Calculated properties

Q: What does Meep, on r2SCAN give for WNi2Te2 (Pnma, No. 62)?
A: The wire-grid extinction ratio at 365 nm is 29.3 dB and the wire-grid transmittance at 365 nm is 65 %.

Q: What does Meep, on r2SCAN with the gap of HSE06 give for bismuth oxytelluride (P-3m1, No. 164)?
A: The wire-grid extinction ratio at 365 nm is 39.9 dB and the wire-grid transmittance at 365 nm is 62 %.

Task: estimate the Meep, on r2SCAN result for PdBaSi3 (I4mm, No. 107).
Answer: wire-grid extinction ratio at 365 nm 30.6 dB and wire-grid transmittance at 365 nm 66 %

Q: What does Meep, on r2SCAN give for Re3W4CN2 (P3m1, No. 156)?
A: The wire-grid extinction ratio at 365 nm is 56.8 dB and the wire-grid transmittance at 365 nm is 56 %.

Q: What does Meep, on r2SCAN give for W3Ta2Si10 (C2/m, No. 12)?
A: The wire-grid extinction ratio at 365 nm is 53.1 dB.

Q: What does Meep, on r2SCAN with the gap of HSE06 give for Sn2AgP3 (Cmc2_1, No. 36)?
A: The wire-grid extinction ratio at 365 nm is 32.8 dB and the wire-grid transmittance at 365 nm is 64 %.

Task: estimate the Meep, on r2SCAN result for W3Mn (Fm-3m).
Answer: wire-grid extinction ratio at 365 nm 39.3 dB and wire-grid transmittance at 365 nm 64 %

Task: estimate the Meep, on r2SCAN result for ZrGeTe (P4/nmm, No. 129).
Answer: wire-grid extinction ratio at 365 nm 34.7 dB and wire-grid transmittance at 365 nm 64 %